PET-OMAD-S (machine-learned potential) run on Y2ZnAl3 in P3m1 finished: G_VRH = 55.69 GPa, isotropic Young's modulus in the Voigt–Reuss–Hill (VRH) scheme = 133.0 GPa, c11 = 153.8 GPa, c12 = 42.17 GPa, c13 = 43.72 GPa, c33 = 98.81 GPa
GGA-PBEsol run on Sn3Ge2Si3 in Cm finished: G_VRH = 37.47 GPa, isotropic Young's modulus in the Voigt–Reuss–Hill (VRH) scheme = 93.56 GPa, highest phonon frequency at q = 0 for the cell used in the calculation = 371.8 cm-1, formation energy referenced to the Cm phases of Ge5Si3 and Sn5Si3 = 27.12 meV/atom, VRH Poisson's ratio = 0.248, Vickers hardness predicted by an empirical model = 5.658 GPa